Computed values

monoclinic barium manganese oxide (BaMn$_2$O$_4$) (#11)
functional: r2SCAN+U
modulus of rigidity: 41 GPa
Young's modulus (Y): 108 GPa

orthorhombic In$_3$PTe$_3$ (#31)
functional: r2SCAN
modulus of rigidity: 17 GPa
Young's modulus (Y): 43 GPa

ScHfN (P3m1)
functional: PBEsol
modulus of rigidity: 44 GPa
Young's modulus (Y): 120 GPa

monoclinic intermetallic Ta$_3$Nb$_7$ (#12)
functional: r2SCAN
modulus of rigidity: 41 GPa
Young's modulus (Y): 115 GPa

BaPd2In3 (P6/mmm)
functional: r2SCAN
modulus of rigidity: 26 GPa
Young's modulus (Y): 70 GPa

tetragonal cesium barium bromide (Cs$_2$BaBr$_4$) (#122)
functional: r2SCAN+rVV10
modulus of rigidity: 9 GPa
Young's modulus (Y): 23 GPa

monoclinic Ca$_3$Si$_2$P$_4$ (#14)
functional: r2SCAN+rVV10
modulus of rigidity: 46 GPa
Young's modulus (Y): 112 GPa

monoclinic indium aluminum nitride (InAl$_7$N$_8$) (#8)
functional: r2SCAN
modulus of rigidity: 117 GPa
Young's modulus (Y): 293 GPa

CaRhAl (Pnma)
functional: r2SCAN
modulus of rigidity: 29 GPa
Young's modulus (Y): 78 GPa

tetragonal intermetallic RbMg$_4$Bi$_3$ (#123)
functional: r2SCAN+rVV10
modulus of rigidity: 14 GPa
Young's modulus (Y): 35 GPa

rhombohedral vanadium manganese silicide (V$_3$Mn$_3$Si$_2$) (#160)
functional: r2SCAN
modulus of rigidity: 113 GPa
Young's modulus (Y): 286 GPa

tetragonal Ba$_3$OTe$_2$ (#129)
functional: r2SCAN
modulus of rigidity: 16 GPa
Young's modulus (Y): 43 GPa

Ga3Te (R-3m)
functional: PBEsol
modulus of rigidity: 19 GPa
Young's modulus (Y): 51 GPa

orthorhombic perovskite scandium chromite
functional: r2SCAN
modulus of rigidity: 107 GPa
Young's modulus (Y): 276 GPa

orthorhombic intermetallic Sr$_3$Ga$_4$ (#71)
functional: r2SCAN
modulus of rigidity: 24 GPa
Young's modulus (Y): 59 GPa

monoclinic ZnAg$_2$SiO$_4$ (#7)
functional: r2SCAN+rVV10
modulus of rigidity: 18 GPa
Young's modulus (Y): 52 GPa

cubic nickel gallium germanide (NiGaGe) (#216)
functional: r2SCAN
modulus of rigidity: 46 GPa
Young's modulus (Y): 121 GPa

orthorhombic nickel arsenate
functional: r2SCAN+U+rVV10
modulus of rigidity: 78 GPa
Young's modulus (Y): 200 GPa

orthorhombic intermetallic Sr$_3$ZnIn (#63)
functional: r2SCAN
modulus of rigidity: 15 GPa
Young's modulus (Y): 37 GPa

hexagonal yttrium iridium boride (Y$_2$Ir$_9$B$_6$) (#191)
functional: r2SCAN
modulus of rigidity: 139 GPa
Young's modulus (Y): 352 GPa

BaAg2SnS4 (I222)
functional: r2SCAN+rVV10
modulus of rigidity: 18 GPa
Young's modulus (Y): 46 GPa

orthorhombic intermetallic Sc$_3$Ni$_3$Al (#63)
functional: r2SCAN
modulus of rigidity: 40 GPa
Young's modulus (Y): 107 GPa

tetragonal tantalum vanadium carbide (TaV$_2$C) (#139)
functional: r2SCAN
modulus of rigidity: 142 GPa
Young's modulus (Y): 359 GPa

lacunar spinel Mo$_4$AlS$_8$ (#216)
functional: r2SCAN
modulus of rigidity: 55 GPa
Young's modulus (Y): 138 GPa